First-principles data

| crystal | space group | theory | B0 [GPa] |
|---|---|---|---|
| Li2B3O4N | Cmc2_1, #36 | r2SCAN | 189 |
| Sc2Co2Ru2SnSb | P4mm, #99 | r2SCAN | 162 |
| Li3NbO4 | P4_122, #91 | r2SCAN | 99 |
| Sc2Pd3PtGa2 | Pn-3m | r2SCAN | 148 |
| Nb3V2Mn7 | R3m, #160 | r2SCAN | 117 |
| MnPdAl | P6_3/mmc, #194 | r2SCAN | 133 |
| CuSnO3 | P-1, #2 | r2SCAN+U | 128 |
| Ti3Mn4AlH | Pmmm | PBEsol | 176 |